Te4O4SeS3 (space group No. 8) by MACE-MPA-0+D3(BJ) (machine-learned potential) → formation energy -0.58 eV/atom
Mg3Ca4 (space group No. 148) by BEEF-vdW (remark: doubtful: it includes the strain energy of another functional's geometry) → formation energy -0.05 eV/atom
In3Au4Sb (space group No. 8) by r²SCAN (remark: doubtful: it includes the strain energy of another functional's geometry) → formation energy -0.20 eV/atom
Cu2PdNi5Mn4 (space group No. 107) by MACE-MPA-0 (machine-learned potential) → formation energy -0.04 eV/atom
Ga3N2P (space group No. 44) by BEEF-vdW (remark: doubtful: it includes the strain energy of another functional's geometry) → formation energy -0.27 eV/atom
Pb4S3Se (space group No. 11) by MACE-MPA-0 (machine-learned potential) → formation energy -0.55 eV/atom
Mo5WTiTa (space group No. 131) by LAK (remark: doubtful: it includes the strain energy of another functional's geometry) → formation energy -0.08 eV/atom
Co4YMg (space group No. 216) by LDA (remark: doubtful: it includes the strain energy of another functional's geometry) → formation energy -0.13 eV/atom
Sn4Cd2SeS5 (space group No. 38) by r2SCAN+rVV10 → formation energy -0.54 eV/atom
Ga2Mo2C (space group No. 194) by LDA (remark: doubtful: it includes the strain energy of another functional's geometry) → formation energy -0.21 eV/atom
Ca3Ag6Sn5Si (space group Fmm2) by HSE06 → formation energy -0.28 eV/atom
CdPbSn2S4 (space group No. 123) by PBEsol → formation energy -0.47 eV/atom
Mn6Fe5Ge (space group Cmmm) by PBEsol → formation energy 0.03 eV/atom
Co3Fe2Ge (space group No. 164) by PBEsol → formation energy -0.14 eV/atom
Pd4K5Rb3S4Se4 (space group No. 1) by r²SCAN → formation energy -1.06 eV/atom
Sn6Co4Ca (space group No. 121) by BLYP (remark: doubtful: it includes the strain energy of another functional's geometry) → formation energy -0.04 eV/atom
AgYLaCa (space group No. 99) by r²SCAN → formation energy -0.12 eV/atom
Zn5Cu4 (space group No. 139) by BLYP (remark: doubtful: it includes the strain energy of another functional's geometry) → formation energy 0.03 eV/atom
RuSrBa2Sb2O6 (space group No. 164) by SCAN (remark: doubtful: it includes the strain energy of another functional's geometry) → formation energy -1.92 eV/atom
Ag3AuIn4O8 (space group R-3m) by LDA (remark: doubtful: it includes the strain energy of another functional's geometry) → formation energy -1.32 eV/atom
fergusonite TaLuO4 (space group No. 15) by SevenNet-l3i5 (machine-learned potential) → formation energy -3.28 eV/atom
HgCd2MgTe4 (space group No. 82) by MACE-MPA-0+D3(BJ) (machine-learned potential) → formation energy -0.40 eV/atom
Ni4Pt3Co2Mn3 (space group No. 99) by HSE06 → formation energy -0.38 eV/atom
La5As4S (space group No. 139) by vdW-DF-cx (remark: doubtful: it includes the strain energy of another functional's geometry) → formation energy -1.75 eV/atom
TiZr2Se6 (space group No. 162), two-dimensional structure, 1-layer by vdW-DF3-opt2 → formation energy -1.19 eV/atom
TaGaO4 (space group No. 60) by PBEsol → formation energy -2.48 eV/atom
Fe2RuCa2BaO9 (space group No. 156) by r2SCAN+rVV10 → formation energy -2.21 eV/atom
WIrO4 (space group No. 109) by r²SCAN → formation energy -1.49 eV/atom
V2SrO6 (space group No. 12) by MS2 → formation energy -2.66 eV/atom
Cu4Pd8ScY3 (space group No. 71) by SevenNet-l3i5 (machine-learned potential) → formation energy -0.65 eV/atom
SnMg4GeO8 (space group No. 216) by AM05 (remark: doubtful: it includes the strain energy of another functional's geometry) → formation energy -2.24 eV/atom
Pb4SeS2 (space group No. 12) by SevenNet-l3i5 (machine-learned potential) → formation energy -0.37 eV/atom